Simulation summary

Compound	Space group	Case	Method	Remark	Result	measured
Ru (ruthenium)	P6_3/mmc	(20-21) facet, vicinal, unreconstructed, terrace plane: (10-11), terrace termination: short d_12, edge termination: lowest PBEsol energy, min. CN: 8 (Ru)	GGA-PBEsol	not checked against measurements	work function 4.97 eV	Ru (hexagonal close packed, P63/mmc): work function = 4.71 eV
(10-10) face of β-Si3N4, initially adsorbate-free, following HF uptake of 0.8 molecules/nm²	-	simulation cell with a 1.32 nm² cross-section parallel to the surface	r2SCAN+rVV10	a rebuilt layer, which a real surface needn't reach	mean Bader charge (added H bonded to 1 N) 0.45 e; mean H-N bond length (added H bonded to 1 N) 1.017 Å	-
Lu2NiSn6	Cmmm	r2SCAN structure, axes a < c < b	HSE	-	ballistic conductance per area (across the (001) plane) 0.436 ×10¹⁵ S/m²; ballistic conductance per area (across the (100) plane) 0.506 ×10¹⁵ S/m²; ballistic conductance per area (across the (010) plane) 0.236 ×10¹⁵ S/m²; ballistic conductance per area (across the (110) plane) 0.500 ×10¹⁵ S/m²; ballistic conductance per area (across the (101) plane) 0.454 ×10¹⁵ S/m²; ballistic conductance per area (across the (011) plane) 0.432 ×10¹⁵ S/m²	-
gallium zinc oxide (amorphous, 5 Ga per 1 Zn)	-	Ga atom (neighbours O at 1.81, 1.82, 1.82 and 1.93 Å; nearest metal Ga at 2.87 Å; 3.09 Å from the defect) at an O vacancy holding one H (charge 0; as H on metal; the missing O was bonded to 2 Ga and 1 Zn; nearest metals Ga at 1.8 Å, Ga at 2.0 Å, Zn at 2.4 Å, Ga at 3.1 Å and Ga at 3.1 Å)	HSE06 on r2SCAN geometries	not checked against measurements; a learned potential made the glass; this method's Ga and In couplings were 30 to 70% too small in two measured radicals; the isotropic part lacks core polarization; this form is never the stable one in HSE06	isotropic ⁶⁹Ga hyperfine coupling -34.4 MHz; principal ⁶⁹Ga hyperfine value (smallest in size) -33.4 MHz; principal ⁶⁹Ga hyperfine value (middle in size) -34.2 MHz; principal ⁶⁹Ga hyperfine value (largest in size) -35.6 MHz	-
Cl-atom loss on electron ionization of gaseous AlHFCl (products: AlHF⁺ + Cl + 2 e⁻)	-	-	ωB97M-V//ωB97X-D3(BJ)	not checked against measurements	thermochemical threshold energy at 0 K 12.78 eV	-
indium zinc oxide (amorphous, 1 In per 3 Zn)	-	Zn atom (bonded to 4 O and 1 H; to 5 O without the defect; 1.92 Å from the defect) at interstitial H (charge -1; as H on metal; nearest metals Zn at 1.6 Å, Zn at 1.9 Å, In at 2.7 Å, Zn at 2.9 Å and Zn at 2.9 Å)	r²SCAN	such values missed their lab check; a learned potential made the glass; usually not the lowest form at this charge; includes a lasting rearrangement of the glass	quadrupole coupling C_Q of ⁶⁷Zn 17.4 MHz; field-gradient asymmetry η 0.85	-
pristine (-111) facet of monoclinic-phase ZrO2	-	ordered monolayer of the thiol C11H24S (R-SH → RS* + H*, R = undecyl, H* on a surface anion), grafting density 4.51 molecules/nm², 2 per simulation cell	rev-vdW-DF2	this kind of calculation missed its lab check; such tilts were far too large; protons moved, so the layer isn't quite the equation's product	mean tilt of the tails from the surface normal 41.5 degrees	-
amorphous In-Ga-Zn oxide (In:Ga:Zn = 5:1:3)	-	O atom (bonded to 4 In; 3.05 Å from the defect) at an O vacancy holding one H (charge +1; as H on metal; the missing O was bonded to 3 In and 1 Zn; nearest metals In at 2.0 Å, In at 2.4 Å, In at 2.5 Å, Zn at 2.9 Å and In at 3.4 Å)	r²SCAN	not checked against measurements; a learned potential made the glass; the structure isn't a minimum in HSE06; without the cell's charged background, about 0.2 eV higher per unit of positive charge; with the core hole its sign may differ	initial-state O 1s binding-energy shift (relative to its element's mean in the defect-free film) 0.01 eV; initial-state O 1s binding-energy shift (relative to the same atom without the defect) -0.05 eV	-
amorphous phase of SiO2	-	reaction Si-O + H2 → Si-H + H-O of one molecule with one Si-O bond, attack on Si bonded to 4 O, cleaving one typical 1.63 Å bond to O that bridges 2 Si at 128°	PBE0-D3(BJ) on r2SCAN+rVV10 geometries	not checked against measurements; a learned potential made the glass	energy of the molecule beside the bond before it reacts (relative to the free gas and the empty glass) -0.16 eV	-
clean Ge(001)-2×1	-	reaction P (second layer) + Ge (top layer) → P (top layer) + Ge (second layer) (direct exchange between the top two layers; the two bonded atoms swap places directly, with no adatom or vacancy to help), 2.56 nm² cell	RPBE//r2SCAN+rVV10	not checked against measurements; its electronic state is in doubt	activation barrier (from an intermediate) 1.30 eV; reverse barrier 1.34 eV; overall barrier (largest rise from any state to a later one) 1.35 eV	-
otherwise hydrogen-terminated Si(110) surface	-	band of the bend of SiH bonded to three Si (4 modes per cell) at the reacting site after the step Cl* + H* → HCl(g) (at two bonded surface atoms (Ge-Cl and Ge-H)), cell covering 1.3 square nanometres	r2SCAN+rVV10	not checked against measurements; this method's intensities are noisy on Si and Ge, and weak ones by twofold or more; the product may have lower forms	infrared intensity (per cell, field normal to the surface) 1.7 km/mol	-
threefold-coordinated N with a dangling bond (bonded to three Al) near the Al2O3/Al0.25Ga0.75N(0001) interface	-	1.1 Å into the Al0.25Ga0.75N from interface 2, the N face, (000-1), of Al0.25Ga0.75N against Al2O3, total charge 0, reaction: N• + H2 → N-H + H	LC-ωPBE	one path at one site in one model; the start was held apart, and is no minimum; the H2 is bound to the site; the released atom ends up bonded, not free; not checked against measurements	reaction energy (final less initial state) -0.89 eV	-
gaseous SnF2Br2	-	name: dibromodifluorotin	B2GP-PLYP-D3(BJ)//ωB97X-D3(BJ)	not checked against measurements	vertical ionization energy 11.54 eV; adiabatic ionization energy 11.10 eV; vertical electron affinity 1.49 eV; adiabatic electron affinity 2.65 eV; anion vertical detachment energy 3.73 eV	-
perovskite polymorph of LaAlO3	-	orthorhombic Imma film, (001) orientation, biaxial strain of +2%	DD-PBE0 on r2SCAN+rVV10 geometries	not checked against measurements	theoretical band gap 5.29 eV	-
Si dangling bond (backed by three N) near the interface of SiO2 on Si3N4 (model 2)	-	2.3 Å into the a-Si3N4 from interface 1	TASK	one site in one model; the same calculation in HSE06 missed its lab check	transition level above valence band of amorphous Si3N4 (+1/0) 0.89 eV; transition level above valence band of amorphous Si3N4 (0/-1) 2.51 eV	-
substrate-free film of 6 cation layers cut parallel to (10-10) from a wurtzite-type GaN crystal (P63mc)	-	(2×1) surface cell of 33 Å², 2 H2O adsorbed per side	r2SCAN+rVV10	not checked against measurements; sensitive to the arrangement of H	magnitude of the difference between its faces' vacuum levels 0.00 eV; change in ionisation energy from the bare film (from the bulk band edge, mean of both faces) 0.38 eV	-
*CH2CHCH → *CH2CHC + *H over Ir(111)	-	-	r2SCAN+rVV10//rev-vdW-DF2	the same calculation in rev-vdW-DF2 missed its lab check	activation barrier from the adsorbed reactant 0.27 eV	-
SiH3Cl(ads) on TiSi2(111) (C54 phase, Si termination) with a precoverage of 8.8 Si/nm²	-	1.36 nm² of surface per periodic cell	rev-vdW-DF2	-	net Bader charge on the adsorbate -0.04 e; work function change on adsorption -0.15 eV; highest harmonic wavenumber of the adsorbate 2193 cm-1	-
oxygen adatom layer on (010)-oriented ScSi with Sc/Si surface termination (axes chosen so that c < a < b)	-	1.16 nm² of surface per periodic cell	RPBE//rev-vdW-DF2	not checked against measurements; lies above a mixture of thinner and denser layers in rev-vdW-DF2; the program warned about an electronic state	mean formation energy per adsorbate (5.2 per nm², against O2(g)) -3.67 eV; mean formation energy per adsorbate (6.9 per nm², against O2(g)) -3.71 eV	-
isolated He⁰–Ni⁰ atom pair	-	CM-frame energies, classical scattering off the repulsive wall of the lowest electronic state found	scalar-relativistic LDA	not checked against measurements	momentum-transfer cross section (at 100 eV) 1.10 Å²; momentum-transfer cross section (at 300 eV) 0.545 Å²; momentum-transfer cross section (at 1000 eV) 0.222 Å²; momentum-transfer cross section (at 3000 eV) 0.0792 Å²	-
dissociation of an isolated PtO(OH)2 molecule into Pt(OH)2 and O⁻ upon capture of a free electron	-	-	B2GP-PLYP-D3(BJ)//ωB97X-D3(BJ)	not checked against measurements; a ground state's spin is unsure	thermochemical threshold energy at 0 K 2.08 eV	-
amorphous SiO_x (x = 1.75) in a supercell of composition Si40O70	-	one H2O molecule, most stable site in a single supercell, center 2.71 Å from the nearest unperturbed host atom, shortest guest–host distance d(H–O) = 2.06 Å	rev-vdW-DF2 on r2SCAN+rVV10 geometries	not checked against measurements; the glass is a bond-switching model	solution energy (from the free gas, negative if bound) -0.58 eV	-
asymmetric 48.2° grain boundary (5 -7 1)/(-1 -1 1) (Σ15) in fcc Cu	-	-	RPBE	not checked against measurements	grain boundary energy 0.7 J/m²	-
hexafluoroacetylacetone (enol) adsorbed on TiN(111), with a full layer of O in the places of the next N	-	not dissociated, surface concentration 1.08E14 cm-2	r2SCAN+rVV10	not checked against measurements; an idealized termination; a bond of the surface opens	adsorption energy (negative if bound) -0.99 eV	-